DFT results

Task: estimate the GGA-PBEsol result for Ga substituting for Al (10-fold site) in ScV4Al8 (I4/mmm) (1 in 16) (remark: doubtful: it relaxed to a cell whose proportions differ from the given one's by over 8%).
Answer: density of states within about 0.4 eV of the Fermi level 0.706 states/eV per atom

Task: estimate the TASK result for a neutral Sn interstitial in Sn2HfSiO6 (R3) (40-atom cell) (remark: doubtful).
Answer: net spin moment of the cell 2 μB

Task: estimate the GAM result for the (100) surface of ZrInTe (I4/mmm) (8.0 Å film).
Answer: work function 4.22 eV

Task: estimate the r²SCANh result for ilmenite-type LiNbO3 (R-3).
Answer: calculated widest gap near the Fermi level 5.270 eV and calculated gap between filled and empty levels 5.270 eV
As measured, LiNbO3 (R3c) has an optical gap of 3.8 eV (single crystal, onset of fundamental absorption, approximate).

Q: What does TM give for cubic VPt3 (Pm-3m)?
A: The density of states within about 0.4 eV of the Fermi level is 0.933 states/eV per atom, the spin polarisation near the Fermi level is 65.25 % and the largest spin moment on one atom is 1.448 μB.
When VPt3 (phase not stated) is measured, the ordered moment is 1 μB (for V, 1.7 K, atomically ordered).

Task: estimate the PET-OMat-S (machine-learned potential) result for ZrTiAg (I4mm).
Answer: shear modulus (Hill average) 38.35 GPa, Young's modulus (Hill average) 101.9 GPa, elastic constant C11 160.4 GPa, elastic constant C12 41.57 GPa, elastic constant C13 90.47 GPa and elastic constant C33 131.6 GPa

Q: What does r²SCAN give for orthorhombic YRu2AsP (Fmm2)?
A: The volume is 16.5 Å³/atom.

Q: What does HISS give for a neutral missing Si atom (4-fold site) in orthorhombic RhSi2 (Cmce) (cell size N_atoms = 48)?
A: The density of states within about 0.4 eV of the Fermi level is 0.245 states/eV per atom.

Task: estimate the GGA-PBEsol result for monoclinic HfTiNi2(010) surface (P2_1/m) (5.9 Å thin film).
Answer: surface energy 2.34 J/m2

Q: What does GGA-PBEsol give for Zn at the Ni position in rhombohedral Ni2AuSn4 (R-3m) (1-in-8 replacement) (remark: doubtful)?
A: The substitution energy is 0.97 eV.

Task: estimate the GGA-PBEsol result for a thin (001)-oriented layer of Pt2NiCu3 (about 11 Å thick, orientation given in the ordered crystal's axes, with cobalt in place of the outermost copper).
Answer: net moment 0.51 μB/atom

Task: estimate the LDA result for trigonal CdBiSb(11-20) surface (P3m1) (6.4 Å thin film).
Answer: work function 4.25 eV